With r2SCAN, we obtain for BaRe4O12 (Im-3m) a net magnetic moment of 0.00 μB per atom.
With r2SCAN, we obtain for Sr2MgGe2O7 (P-421m) a net magnetic moment of 0.00 μB per atom.
With r2SCAN, we obtain for Y2HfSi (P4/nmm) (remark: the magnetic order is undecided) a net magnetic moment of 0.00 μB per atom.
With r2SCAN, we obtain for V4ZnSi3 (C2/m) a net magnetic moment of 0.00 μB per atom.
With r2SCAN, we obtain for Mg2WFe (P4/nmm) a net magnetic moment of 0.00 μB per atom.
Calculations on Mg2CrBi (I4/mmm) with r²SCAN+rVV10 yield a net magnetic moment of 1.14 μB per atom.
Calculations on ZrNb2O5 (I-4m2) with r2SCAN yield a net magnetic moment of 0.00 μB per atom.
With HSE06, we obtain for Be4Ni3Al5O16 (P1) (remark: the magnetic order is undecided) a net magnetic moment of 0.11 μB per atom.